1. Mo((CH3)3CN)2(N(CH3)2)2 adsorbed on Mo(321) precovered with 7.8 H per nm², 1.67 nm² cell: rev-vdW-DF2 nearest-neighbor distance from adsorbate Mo to surface Mo 2.48 angstrom, minimum bond length from adsorbed-species nitrogen to surface molybdenum 2.02 angstrom, r_max(C–C), adsorbate-internal bonds 1.55 angstrom, longest Mo-N bond length in the adsorbate 2.20 angstrom, longest C-N bond length in the adsorbate 1.51 angstrom
2. MoF5 adsorbed on Si-terminated Mo3Si(110) precovered with 5.2 I per nm², 1.35 nm² cell: rev-vdW-DF2 nearest-neighbor distance from adsorbate Mo to surface Mo 2.50 angstrom, minimum bond length from adsorbed-species molybdenum to surface silicon 2.88 angstrom, minimum bond length from adsorbed-species fluorine to surface molybdenum 2.10 angstrom, minimum bond length from adsorbed-species fluorine to surface silicon 1.72 angstrom, longest Mo-F bond length in the adsorbate 2.23 angstrom